The reaction 2 SiC4H11O3* → SiC4H12O3* + C4H9 + SiHO3* at a full inhibitor layer of butyltrihydroxysilane (bound by Si(nBu)(OH)3 → SiC4H11O3* + ½ H2; 5.6 per nm²) on bare TiN(100) (1.78 nm² cell) was studied in r2SCAN+rVV10 (remark: other bonds change too), where its Bader charge of the reacting Ti atom at the transition state equals 1.98 e, its Bader charge of the reacting Si atom at the transition state equals 3.19 e and its Bader charge of the reacting C atom at the transition state equals -0.15 e.

Within r2SCAN+rVV10, the reaction C2H5O* → C2H5* + O* at a full inhibitor layer of ethanol (bound by EtOH → C2H5O* + H*; 5.1 per nm²) on clean C54-TiSi2(001) (surface cell area 1.57 nm²) (remark: other bonds change too; the slab has a lower form) is found to have a Bader charge of the reacting Ti atom at the transition state of 1.46 e, a Bader charge of the reacting C atom at the transition state of 0.02 e and a Bader charge of the reacting O atom at the transition state of -1.37 e.